Formula; Case; Method; Remark; Defect level (-1/-2) above E_V of a-HfO₂ [eV]; Defect level (-2/-3) above E_V of a-HfO₂ [eV]
Ta on Hf's site near the interface of amorphous HfO2 on amorphous SiO2; 0.1 Å into the amorphous HfO2 from interface 2, at a site bonded to 7 O; TASK; "one site in one model; a metastable level in HSE06; includes a wider rearrangement of the stack; not converged with the cell's size; the same calculation in HSE06 missed its lab check"; 4.10; 3.97